DFT results

Q: What does DFT-PBEsol give for orthorhombic W2GeSi3 (No. 38) (-0.75% equibiaxial strain in (001))?
A: The volume per atom is 13.6 Å3/atom.